Simulation summary

Formula; Case; Method; Remark; Cobalt 2p3/2 core-electron binding energy shift (ΔCEBE) from the same level in the substrate [eV]
clean Co(0001) surface; "surface Co atom (bonded to 9 Co, and to 2 C and Mo of the adsorbate; 0.2 Å above the adsorbate-free surface's top heavy atom) beside intact adsorbed Mo(CO)6, surface coverage 1.19 nm⁻²"; RPBE ΔSCF on r²SCAN+rVV10 geometries; "its lab check passed, but had no case like this; at best metastable, as a reacted form is lower; about the mean of a spin-split line"; -0.08
uncovered (111) face of CoSi2 with a terminal silicon–cobalt–silicon trilayer; "surface Co atom (bonded to H and 7 Si; 0.5 Å below the adsorbate-free surface's top heavy atom) beside reacted SiH3(NMe2) (split into C2H8NSi (on Co and Si) and H (on Co and Si)), surface coverage 0.91 nm⁻²"; RPBE ΔSCF on r²SCAN+rVV10 geometries; "its lab check passed, but had no case like this; other products may be lower"; -0.10